Li8Nb2O9 (No. 2) by r²SCAN => strongest infrared line wavenumber 589 cm⁻¹, IIR of the strongest band 892 km/mol, total infrared intensity 16608 km/mol, maximum polar LO phonon wavenumber 830 cm⁻¹
CsErSiS4 (No. 19) by r2SCAN+rVV10 and r2SCAN => strongest infrared line wavenumber 502 cm⁻¹, IIR of the strongest band 400 km/mol, total infrared intensity 2143 km/mol, maximum polar LO phonon wavenumber 589 cm⁻¹
Bi2TeS2 (No. 166) by r2SCAN+rVV10 and r2SCAN => strongest infrared line wavenumber 166 cm⁻¹, IIR of the strongest band 2411 km/mol, total infrared intensity 4447 km/mol, maximum polar LO phonon wavenumber 246 cm⁻¹
Na5NpO6 (C2/m) by r²SCAN => strongest infrared line wavenumber 519 cm⁻¹, IIR of the strongest band 1197 km/mol, total infrared intensity 5118 km/mol, maximum polar LO phonon wavenumber 683 cm⁻¹